Calculated properties

Crystal  Symmetry  Method  Calculated energy band gap [eV]
NaTa$_{2}$O$_{4}$Cl$_{3}$  I4/mmm, no. 139  r2SCAN+rVV10  2.66